Crystal, Symmetry, System, Functional, Theoretical E_gap [eV]
Mg-La compound Mg₈La, -, "(110)-oriented slab, about 14 Å thick ({100} on the underlying cubic axes), with Cd for the outermost Mg", DFT-HSE06, 0.00
InAlAs₂ (indium aluminum arsenide), "P3m1, trigonal", "(11-20)-oriented surface, 8.3 Å film", DFT (LDA), 1.43
InAl4PSb4, I-4, -, WC, 1.19
InGa₄PAs₄(010) surface, "Imm2, orthorhombic", 4.0 Å film, DFT-HSE06, 2.07
Co2PdNi, I-4m2, "(100) surface, 3.6 Å film", DFT-HSE06, 0.00
Fe-Ir-Zn compound Fe₂Ir₃Zn, "P4/mmm, tetragonal", "(101)-oriented surface, 7.8 Å film", DFT-HSE06, 0.00
CsPo(11-20) surface, "P6₃/mmc, hexagonal", 12.4 Å film, HSEsol, 0.00
Ru₄GeSi₃(110) surface, "P4/mmm, tetragonal", 6.2 Å film, DFT-HSE06, 0.00